{"formula": "Ge atom dissolved interstitially in amorphous ZrO2", "case": "for q = +1, averaged over cells with only the lowest-energy site of each counted", "xc": "DFT (r2SCAN)", "remark": "this method missed its lab check; a learned potential made the glass; charge or spin leaves the guest in some cells", "distance from Ge to its nearest atom [Å]": 1.86}